Computed values

| formula | symmetry | method | result |
|---|---|---|---|
| K2BaPuO6 | #14 | r²SCAN | local magnetic moment on Pu 0.07 μB |
| Fe2Pd8Bi | #12 | r²SCAN | local magnetic moment on Fe 3.51 μB |
| CuCr3(PO4)4 | #6 | r2SCAN+U | local magnetic moment on Cu 0.73 μB |
| RbCrV2O7 | #13 | r2SCAN+U | local magnetic moment on Cr 2.38 μB; local magnetic moment on V 0.07 μB |
| EuFeP2O7 | #2 | r2SCAN+U | local magnetic moment on Eu 6.72 μB; local magnetic moment on Fe -3.41 μB |
| Y2ScMg | #99 | r²SCAN | local magnetic moment on Sc 0.43 μB |
| Tl3La2CeSe6 | #12 | r2SCAN+rVV10 | local magnetic moment on Ce 1.01 μB |
| Y3Co2Pd | P4/mmm | r²SCAN | local magnetic moment on Co 1.44 μB |
| Co3Ir | Imm2 | r²SCAN | local magnetic moment on Ir 0.56 μB |
| (NH4)2Co[B6O7(OH)6]2·4H2O | #2 | r2SCAN+U+rVV10 | local magnetic moment on Co 2.64 μB |
| Sc6NiSi2 | P-62m | r²SCAN | local magnetic moment on Ni 0.18 μB; local magnetic moment on Si -0.05 μB |
| CdInNpCl6 | P-31c | r2SCAN+U | local magnetic moment on Np 3.71 μB |
| Y3Co2In | P4/mmm | r²SCAN | local magnetic moment on Co 1.52 μB |
| La2CoCrO6 | #148 | r2SCAN+U | local magnetic moment on Co 0.06 μB; local magnetic moment on Cr 2.38 μB |
| Fe2Ni3Al | #65 | r²SCAN | local magnetic moment on Al -0.04 μB |
| Li6CuB4O10 | #2 | r²SCAN | local magnetic moment on Cu 0.69 μB |
| Cr2CoB2 | #127 | r²SCAN | local magnetic moment on Cr 1.52 μB; local magnetic moment on Co 1.73 μB; local magnetic moment on B -0.12 μB |
| EuOBr | #129 | r2SCAN+rVV10 | local magnetic moment on Eu 5.99 μB; local magnetic moment on O -0.16 μB; local magnetic moment on Br -0.03 μB |
| Ti8CoAg3 | #123 | r²SCAN | local magnetic moment on Co 1.19 μB |
| Zr2Mn3Ni | R-3m | r²SCAN | local magnetic moment on Zr -0.85 μB; local magnetic moment on Mn 3.23 μB; local magnetic moment on Ni 0.56 μB |
| pyrite-type CoTe2 | - | r²SCAN | local magnetic moment on Co 1.13 μB; local magnetic moment on Te -0.04 μB |
| Sr2VO(AsO4)2 | #9 | r2SCAN+U | local magnetic moment on V 0.74 μB |
| CrRhPd6 | P4/mmm | r²SCAN | local magnetic moment on Cr 3.42 μB; local magnetic moment on Rh -1.08 μB |
| MnScInF6 | #149 | r2SCAN+U | local magnetic moment on Mn 4.28 μB |